At the transition-state theory on r2SCAN+rVV10 level, methoxo(methyl)bis(methylcyclopentadienyl)hafnium adsorbed on a full inhibitor layer of (dimethylamino)trimethylsilane (bound by SiMe3(NMe2) + H* → SiC3H9* + C2H7N; 2.8 per nm²), less one molecule per cell, on amorphous SiO2 surface bearing 4.1 OH groups per nm² (at a gas pressure of 10 Pa, in a 1.45 nm² simulation cell) (remark: not checked against measurements; one patch of a glass that a learned potential made; the slab has a lower form; with estimated vibrations) shows a log10(equilibrium coverage) of the molecularly adsorbed species at 250 °C, as a fraction of sites and with reactions neglected of -6.2. At the r²SCAN level, a-In-Zn-O (In:Zn = 1:3) containing an O_i defect (at a site where it rests at charge 0 as a peroxide ion, with O bonded to Zn at 1.98 Å, In at 2.18 Å, and O bonded to Zn at 1.94 Å, Zn at 2.08 Å, In at 2.27 Å) (remark: a learned potential made the glass; not checked against measurements, and a related check on crystals missed; one site in one model; includes a lasting rearrangement of the glass) shows a (0/2−) charge transition level above the VBM of 0.45 eV. At the LAK on r2SCAN geometries level, a Ga atom (bonded to 5 O; 2.85 Å from the defect) at interstitial H (charge +1; as a hydroxyl; nearest metals In at 2.6 Å, In at 2.7 Å, In at 2.8 Å, Ga at 2.8 Å and In at 3.0 Å) in amorphous In-Ga-Zn-O (In:Ga:Zn = 3:1:1) (remark: such values missed their lab check; a learned potential made the glass) shows a ⁷¹Ga quadrupole coupling C_Q (eQV_zz/h) of 15.3 MHz. According to HSE06-D3(BJ)//r2SCAN+rVV10 with a CCSD(T) cluster correction, the reaction N-H* + SiH2I2 → N-SiHI2* + H2 (first ligand exchange) on NH2/NH-terminated β-Si3N4(0001) (6.0 and 6.0 nm⁻², respectively) (simulation cell of area 1.50 nm²) (remark: not checked against measurements) has an adsorption energy prior to reaction (negative values indicate binding) of -0.76 eV, an overall reaction energy ΔE (isolated reactants → isolated products) of -1.25 eV, a reaction energy ΔEr before product desorption, referenced to the separated reactants of -1.31 eV and an energy of desorption of the volatile reaction product of 0.06 eV. According to GGA-PBEsol, wurtzite Al0.67Sc0.33N with Ca on 2.08% of the cation sites and Hf on 2.08% of the cation sites (stress-free, one quasi-random Al30Sc16HfCaN48 cell) has a piezoelectrically stiffened longitudinal sound velocity along the c axis of 8.10 km s⁻¹. According to optB88-vdW//r2SCAN+rVV10, an inhibitor layer of (diethylamino)trimethylsilane (bound by SiMe3(NEt2) → SiC7H18N* + ½ H2) on W(110) (clean surface) (supercell area of 1.48 nm²) (remark: r2SCAN+rVV10 missed its lab check on layers' densities and losses) has a ΔE per molecule added, θ = 0 → 0.7 nm⁻² of -1.21 eV, a ΔE per molecule added, θ = 0.7 → 1.3 nm⁻² of -1.14 eV and a ΔE per molecule added, θ = 1.3 → 2 nm⁻² of -1.02 eV. According to LAK on r2SCAN geometries, an In atom (bonded to 6 O; 3.43 Å from the defect) at an O vacancy (charge +2; the missing O was bonded to 4 In; nearest metals In at 2.3 Å, In at 2.5 Å, In at 2.5 Å, In at 2.6 Å and In at 3.1 Å) in am-In2O3 (remark: such values missed their lab check, which had only other elements; a learned potential made the glass) has a QCC C_Q for In-115 of 231 MHz. According to DD-r2SCAN, a vacancy of In next to a vacancy of O in InGaZnO4 in P2/m (with its cations ordered, on the In site with 6 O neighbours at a mean 2.19 Å and the O site with 3 In + 1 Zn neighbours at a mean 2.12 Å, net spin 1 μB at charge +2 and 2 μB at charge +1, in a metastable form at charge +2) (remark: may be a broken-symmetry spin state; one charge is never the lowest (negative U); such values missed their lab check) has an accepting-mode phonon energy ħΩ for charge state +2, along the +2/+1 configuration coordinate of 27 meV, an E(q = +1, Req of q = +2) − E(q = +1, Req of q = +1) of 1.30 eV, a SHR in charge state +1, from the geometry of charge state +2 of 36, an accepting-mode phonon energy ħΩ for charge state +1, along the +2/+1 configuration coordinate of 32 meV and an emission FWHM at 0 K for electron capture in charge state +2 of 0.54 eV. According to LAK on r2SCAN geometries, an H atom (of a hydroxyl; nearest O at 0.974 and 2.01 Å; its O has Zn at 2.07 Å (which has 4 O), In at 2.12 Å (5 O)) at interstitial H (charge +1; as a hydroxyl; nearest metals Zn at 2.4 Å, Zn at 2.5 Å, In at 2.6 Å, Ga at 2.6 Å and In at 2.7 Å) in amorphous In-Ga-Zn-O (In:Ga:Zn = 1:3:2) (remark: such values missed their lab check, which had only other elements; a learned potential made the glass) has a C_Q(²H) of 0.265 MHz and an asymmetry parameter η of the electric field gradient tensor of 0.03. According to r2SCAN+rVV10, a shorted capacitor of tetragonal (P4mm) KNbO3 (001) between LaO-ended LaNiO3(001) electrodes (17 cation planes thick, ending in NbO2, cubic perovskite LaNiO3 strained to fit the film, abrupt single-domain model, planes counted from the interface that the polarization points away from) (remark: not checked against measurements) has an out-of-plane component of the cation–anion relative polar displacement for cation layer 13 of -0.05 Å, an out-of-plane component of the cation–anion relative polar displacement for cation layer 14 of -0.05 Å, an out-of-plane component of the cation–anion relative polar displacement for cation layer 15 of -0.10 Å, an out-of-plane component of the cation–anion relative polar displacement for cation layer 16 of -0.09 Å and an out-of-plane component of the cation–anion relative polar displacement for cation layer 17 of -0.17 Å. According to GGA-PBEsol, tetragonal (P42/nmc) Hf0.5Zr0.5O2 with La on 6.25% of the cation sites and compensating vacancies on 1.56% of the O sites (clamped to the polar phase's (001) plane at -1% biaxial strain, in its own lowest orientation, one quasi-random Hf15Zr15La2O63 cell) (remark: not checked against measurements; the tetragonal cell is distorted, and is tetragonal only on average) has a smallest pseudocubic lattice constant of 5.010 Å, a pseudocubic lattice parameter bpc, with apc ≤ bpc ≤ cpc of 5.121 Å and a largest pseudocubic lattice parameter of 5.219 Å. At the B2GP-PLYP-D3(BJ)//ωB97X-D3(BJ) level, gas-phase ion-pair production with cation rearrangement (e⁻ + SnH3(NiPr2) → SnH3⁻ + NiPr2⁺ + e⁻) (remark: not checked against measurements) shows a thermochemical onset at 0 K of 5.80 eV. At the harmonic transition-state theory on r2SCAN+rVV10//rev-vdW-DF2 level, the cyclo[CH(SiI3)CHCHCHCH](a) → cyclo[CH(SiI2)CHCHCHCH](a) + I(a) step on a NbSi2(10-12) slab with Si termination (remark: the same calculation in rev-vdW-DF2 missed its lab check on barriers; the surface itself rearranges; the barrier may be too low, as DFT didn't follow the whole path) shows a base-10 logarithm of the forward reaction rate constant in s⁻¹ at 200 °C of 5.2, a base-10 logarithm of the forward reaction rate constant in s⁻¹ at 300 °C of 6.6, a base-10 logarithm of the forward reaction rate constant in s⁻¹ at 400 °C of 7.6 and a log10 of the reaction probability per incident gas molecule at 300 °C of 0.0. According to DD-PBE0 on HSE06 geometries, Si on Hf's site next to interstitial O in monoclinic HfO2 in P21/c (charge -1, spin 1/2, about C1 symmetry, nucleus: Si with 4 O at 1.63 to 1.66 Å, part of the defect, 3.09 Å from the atom with the most spin) (remark: this charge is never the stable one) has a Voronoi atomic spin population ρ of 0.012 electrons. At the r2SCAN molecular dynamics level, a recoiling N atom in AlN in P63mc (wurtzite structure, bonded to 4 Al, 192-atom cell at 0 K, kicked about 3° off [000-1], 3° from pointing at a bonded neighbour, on a line that passes 0.1 Å from the Al atom 1.9 Å ahead, one trajectory after a recoil of 117 eV) shows a primary knock-on atom (PKA) kinetic energy Ek at a simulation time of 292.4 fs of 0.33 eV and a primary knock-on atom (PKA) kinetic energy Ek at a simulation time of 437.7 fs of 0.46 eV. According to r²SCAN, the H_i defect in Ti2N in P4_2/mnm (ground-state configuration, H adjacent to 4 Ti) has a shortest hydrogen-titanium distance of 1.95 Å and a distance between the H atom and the closest Ti site of the perfect lattice of 1.93 Å.